Simulation summary

Q: What does r²SCAN+rVV10 give for orthorhombic BiInO3 (100)/cubic ZnS (100)?
A: The interfacial work of separation is 1.04 J/m², the d_min (film–substrate) is 1.91 angstrom and the dipole potential step across the interface is -1.45 eV.